compound	method	remark	reaction energy (each species adsorbed separately) [eV]
Si2H6(a) + Cl(a) → SiH3SiH2(a) + HCl(a) reaction on the Si-terminated (10-11) slab of hexagonal MoSi2	RPBE//rev-vdW-DF2	not checked against measurements; a bond is so stretched that an adsorbate may be little more than its pieces	0.52